First-principles data

r2SCAN predicts that Co3Te2Se2 (#12) has a V/N of 19 Å3/atom.
r2SCAN predicts that CaIr5P2 (Immm) has a V/N of 15 Å3/atom.
r2SCAN predicts that Cr2FeB2 (Immm) has a V/N of 9 Å3/atom.
r2SCAN predicts that Mg3RhIn3Ge2 (magnesium rhodium indium germanide) (#189) has a V/N of 20 Å3/atom.
r²SCAN+rVV10 predicts that CuSbSe3 (#36) has a V/N of 24 Å3/atom.
r²SCAN+rVV10 gives Na3Np2PuSe6 (sodium neptunium plutonium selenide) (#12) a V/N of 26 Å3/atom.
r2SCAN predicts that TaAu4Zn5 intermetallic (#123) has a V/N of 16 Å3/atom.
r²SCAN+rVV10 gives KRaVS4 (potassium radium vanadium sulfide) (#11) a V/N of 28 Å3/atom.
r2SCAN gives BaAu3Ga2 intermetallic (#63) a V/N of 22 Å3/atom.
r2SCAN predicts that PtAl6Ge2 (platinum aluminum germanide) (#189) has a V/N of 17 Å3/atom.
r2SCAN gives Mg2PdSn (Pmmn) a V/N of 19 Å3/atom.
r2SCAN gives ScPt2Ga intermetallic (#194) a V/N of 17 Å3/atom.
r²SCAN+rVV10 predicts that WMo3Se4S4 (#156) has a V/N of 19 Å3/atom.
r²SCAN+U+rVV10 gives Na5CrCl8 (sodium chromium chloride) (#65) a V/N of 24 Å3/atom.
r2SCAN gives CsFePaN3 (P21/m) a V/N of 21 Å3/atom.
r2SCAN gives Ag6InSn (P-6m2) a V/N of 19 Å3/atom.